DFT results

We ran r2SCAN+rVV10 on RbLiCl2 (I-42d) and found that its net magnetic moment μ is 0.00 μB/atom.
When alpha-manganese(II) sulfide is calculated with r2SCAN+rVV10, the net magnetic moment μ is 0.00 μB/atom.
When MgWB4 (P6/mmm) is calculated with DFT (r2SCAN), the net magnetic moment μ is 0.00 μB/atom.
When LiRh2Zn (Fm-3m) is calculated with DFT (r2SCAN) (remark: the magnetic order is undecided), the net magnetic moment μ is 0.09 μB/atom.
We ran DFT (r2SCAN) on Zr6OsPb2 (P-62m) and found that its net magnetic moment μ is 0.00 μB/atom.
When Sr2CuZnSi2 (P-6m2) is calculated with DFT (r2SCAN), the net magnetic moment μ is 0.00 μB/atom.
When GaGeSe (P-3m1) is calculated with r2SCAN+rVV10, the net magnetic moment μ is 0.00 μB/atom.
When Sr3Sn2O3Te3 (R3m) is calculated with DFT (r2SCAN), the net magnetic moment μ is 0.00 μB/atom.
When Ba2SrCl6 (I4/mmm) is calculated with r2SCAN+rVV10, the net magnetic moment μ is 0.00 μB/atom.
When double perovskite barium samarium tantalate (I4/m) is calculated with DFT (r2SCAN) (remark: 4f moments left out), the net magnetic moment μ is 0.00 μB/atom.
When thorium monochloride (ThCl) (R-3m) is calculated with DFT (r2SCAN), the net magnetic moment μ is 0.00 μB/atom.
We ran DFT (r2SCAN) on RaAcPt2 (P21/m) and found that its net magnetic moment μ is 0.00 μB/atom.
When NaLuRhH6 (F-43m) is calculated with DFT (r2SCAN), the net magnetic moment μ is 0.00 μB/atom.
We ran DFT (r2SCAN) on CuPtO2 (C2/m) and found that its net magnetic moment μ is 0.00 μB/atom.
When Li5CuI6 (P31m) is calculated with r2SCAN+D4, the net magnetic moment μ is 0.00 μB/atom.
When Ba4Te3 (I-43d) is calculated with r2SCAN+rVV10, the net magnetic moment μ is 0.28 μB/atom.